Calculated properties

In2TeSe [Cm] by PBE+D3(BJ) => calculated lowest direct bandgap 0.240 eV